a free-standing (01-11) film of 6 cation layers cut from hexagonal (P-3m1) La2O3 (indexed on a 3.9 × 3.9 × 6.1 Å cell, 2×1 cell, with 3 × (O replaced by NH) on each face per 55 Å² cell) was studied in r2SCAN+rVV10 (remark: not checked against measurements), where its diagonal component of the surface stress tensor along the 7.86 Å cell edge (tension positive) equals -0.05 N/m, its surface stress perpendicular to the 7.86 Å cell edge (tensile positive) equals -0.70 N/m and its magnitude of the surface shear stress along the 7.86 Å cell edge equals 0.00 N/m.